- InSb (F-43m), intrinsic stacking fault on (111), under 3% compressive strain along the plane's normal, counting the work against that constant stress: r2SCAN meta-GGA (remark: not checked against measurements) planar fault energy 43.8 mJ/m²